| formula | symmetry | case | theory | remark | substitution energy [eV] |
|---|---|---|---|---|---|
| SnSi2 | P2/m, #10 | As at the Si position (site 2 of 4), 1 in every 16 substituted | HSE06 | doubtful: it includes the strain energy of another functional's geometry | 0.3 |
| strontium oxyorthosilicate | I4/mcm, #140 | Ba at the Sr position (8-fold site), 1 in every 12 substituted | r2SCAN+D3(BJ)-ATM | doubtful: it includes the strain energy of another functional's geometry | 0.6 |
| CuMoO4-III | P-1 | Co substituting for Mo, 1 in 4 | PBEsol | not the ground state; doubtful | 5.9 |
| MgLa2GeO6 | R-3 | W substituting for La, 1 in 6 | PBEsol | - | 8.6 |
| Sn5Te6 | C2/m | Se substituting for Te (site 1 of 3), 1 in 18 | r2SCAN+rVV10 | doubtful: it includes the strain energy of another functional's geometry | -0.2 |
| CsSnSb | P6_3mc, #186 | Te at the Sb position, 1 in every 8 substituted | r²SCAN | - | 0.0 |
| Cu2GaAlSe4 | I-42m, #121 | Sn at the Al position, 1 in every 5 substituted | optB86b-vdW | doubtful: it includes the strain energy of another functional's geometry | 1.8 |
| Hf5Te4 | I4/m, #87 | Na at the Hf position (12-fold site), 1 in every 15 substituted | r²SCAN | - | 1.4 |
| Pd4GeSi3 | Pm | Ni substituting for Si (site 3 of 3), 1 in 12 | HSE06 | doubtful: it includes the strain energy of another functional's geometry | 0.4 |
| TaFeAs | Pnma, #62 | Mo at the Ta position, 1 in every 8 substituted | HSE06 | - | 1.0 |
| MoAl5 | R-3c, #167 | In at the Mo position, 1 in every 8 substituted | PET-MAD-S 1.6 (machine-learned potential) | - | 3.4 |
| MgAl2GeN4 | Pm, #6 | S at the N position (next to 1 Al, 1 Ge and 2 Mg), 1 in every 16 substituted | r2SCAN+D3(BJ)-ATM | - | 2.7 |
| PoI4 | P-1 | Br substituting for I (2-fold site), 1 in 24 | rVV10 | - | -0.2 |
| In2GeSiO7 | Cm, #8 | Sn at the In position, 1 in every 6 substituted | SevenNet-0 (machine-learned potential) | - | 0.4 |
| Sn2Sb2Se5 | P-3m1, #164 | As at the Sb position, 1 in every 8 substituted | SevenNet-l3i5 (machine-learned potential) | doubtful: it includes the strain energy of another functional's geometry | 0.5 |
| Sr3Ni4Cu4 | I-42m, #121 | Cd at the Cu position, 1 in every 12 substituted | PET-OMat-S (machine-learned potential) | - | -0.2 |